First-principles data

[r²SCAN with HSE06 band edges] wurtzite AlN (P63mc), interstitial Cr, with the pure elements as reservoirs (remark: a lower state may be missing; an unsure finite-size correction; not checked against measurements): formation energy with Fermi level in mid gap = 6.43 eV, most stable charge with Fermi level in mid gap = 2 e